With PET-OMat-S (machine-learned potential), we obtain for rhombohedral indium gallium aluminum nitride (InGa4Al3N8) (space group R3m) a lowest zone-center optical phonon frequency (negative if imaginary) of 56.61 1/cm, an average κL at 300 K of 70.32 W/m-K, a 300 K lattice thermal conductivity (LTC) transverse to the c axis of 90.64 W/m-K, a c-axis component of the lattice thermal conductivity tensor at 300 K of 29.68 W/m-K and an average κL at 300 K (isotopically pure) of 76.89 W/m-K.
With MACE-MPA-0 (machine-learned potential), we obtain for triclinic Ag2HgGeS2TeSe (space group P1) a lowest zone-center optical phonon frequency (negative if imaginary) of 20.03 1/cm.
Calculations on zinc-blende ZnSe (space group F-43m) (+3% uniaxial strain along [001], other dimensions held) with PBE0-1/3 yield a theoretical bandgap of 3.5 eV. As measured, unstrained ZnSe (zincblende, F-43m) has a band gap of 2.7 eV (298 K).
Calculations on ThNF (space group R-3m) (+0.75% biaxial strain in the (0001) plane) with r2SCAN meta-GGA yield a total energy per atom referenced to zero strain of 1.522 meV/atom and a mean in-plane stress (negative in compression) of 2.036 GPa.
Calculations on orthorhombic TiRh5 intermetallic (space group Cmmm) with PET-MAD-S 1.6 (machine-learned potential) yield a lowest zone-center optical phonon frequency (negative if imaginary) of 130.7 1/cm.
Calculations on cubic Ba2LuPO6 (space group Fm-3m) with vdW-DF-cx yield a V/N of 13 A^3/atom.
Calculations on rhombohedral NaYSSe (space group R3m) with G0W0+BSE yield a lowest direct exciton binding energy of 0.541 eV, a lowest dipole-allowed exciton energy of 3.850 eV and a refractive index n at 589 nm with electron-hole interaction of 2.459.
Calculations on Al4S4IClBr2 (space group P1) with DFT-LDA (remark: doubtful: it includes the strain energy of another functional's geometry) yield an energy relative to the composition-weighted average of Al2S2ClBr and Al2S2IBr in their Cm forms of -1.257 meV/atom.